When In3AlO6 (Cm) is calculated with HSE06@PBE, the computed E$_{gap}$ is 2.9 eV. We ran MACE-MPA-0 (machine-learned potential) on CuAu-ordered Ga2PAs (P-4m2) and found that its G$_{VRH}$ is 41.65 GPa, its VRH Young's modulus is 105.7 GPa, its C$_{11}$ is 136.7 GPa, its C$_{12}$ is 35.38 GPa, its C$_{13}$ is 55.82 GPa and its C$_{33}$ is 117.7 GPa.